* ZnInGaO4 (space group R3m), P on Zn's site, ordered model, charge +3: DFT (r2SCAN) shortest P–O distance around P (×3) 1.55 angstrom, spring constant along the P–O axis for each of the 3 nearest O atoms 27.5 eV/Å², P–O distance (4th nearest O atom) 1.58 angstrom, bond-stretching force constant k between P and its 4th closest O atom 21.9 eV/Å², P–O distance (5th nearest O atom) 2.81 angstrom, bond-stretching force constant k between P and its 5th closest O atom -1.4 eV/Å²
* bixbyite In2O3 (space group Ia-3, cubic), phosphorus on the oxygen site (PO), q = +1, with off-site relaxation of the phosphorus atom: DFT-PBEsol interatomic distance between P and the closest of the oxygen atoms neighboring it or its unrelaxed position 1.69 angstrom, stretching constant k(P–O) for the nearest O among atoms neighboring P or its starting site 17.2 eV/Å², interatomic distance between P and the closest of the indium atoms neighboring it or its unrelaxed position 2.34 angstrom, stretching constant k(P–In) for the nearest In among atoms neighboring P or its starting site 12.6 eV/Å², length of each of the 2nd through 3rd shortest P–In contacts, counting neighbors of P and of its unrelaxed position 2.53 angstrom, P–In bond-stretching force constant k (2nd–3rd closest In among the neighbours of P and of its original site) 6.7 eV/Å²
* m-HfO2, phosphorus on the oxygen site (PO), 3-fold O site, q = +5, relaxed to an off-site P_i–V_O-like geometry: DFT-PBEsol interatomic distance between P and the closest of the oxygen atoms neighboring it or its unrelaxed position 1.58 angstrom, stretching constant k(P–O) for the nearest O among atoms neighboring P or its starting site 26.5 eV/Å², interatomic distance from P to its 2nd nearest O among the neighbours of P and of its original site 1.60 angstrom, k_stretch(P–O) for the 2nd nearest O neighbouring P or its starting site 24.8 eV/Å², P–O distance for the 3rd nearest O atom among the neighbors of P and of its initial site 1.65 angstrom, longitudinal spring constant between phosphorus and its 3rd nearest oxygen atom among the neighbors of its relaxed and initial positions 17.8 eV/Å²
* monoclinic Ga2O3, phosphorus on the oxygen site (PO), three-coordinate oxygen site adjoining two Ga-centered tetrahedra, defect charge +1, phosphorus displaced from the site on relaxation: hybrid DFT (HSE06) interatomic distance between P and the closest of the oxygen atoms neighboring it or its unrelaxed position 1.71 angstrom, stretching constant k(P–O) for the nearest O among atoms neighboring P or its starting site 15.6 eV/Å², P–Ga distance for the 2 nearest Ga atoms among the neighbors of P and of its initial site 2.22 angstrom, P–Ga bond-stretching force constant k (2 closest Ga among the neighbours of P and of its original site) 13.2 eV/Å², P–Ga distance for the 3rd nearest Ga atom among the neighbors of P and of its initial site 2.24 angstrom, longitudinal spring constant between phosphorus and its 3rd nearest gallium atom among the neighbors of its relaxed and initial positions 12.3 eV/Å²
* wurtzite BeO, phosphorus on the beryllium site (PBe), charge state +3: hybrid DFT (HSE06) (remark: from a small supercell, whose images affect the defect strongly) shortest P–O distance around P (×4) 1.54 angstrom
* α-Al2O3 (space group R-3c), interstitial P, charge +3: DFT-PBEsol shortest P–O distance around P (×3) 1.61 angstrom, spring constant along the P–O axis for each of the 3 nearest O atoms 22.7 eV/Å², distance between P and its nearest Al neighbour 2.24 angstrom, spring constant for stretching between phosphorus and the closest aluminum atom 14.9 eV/Å²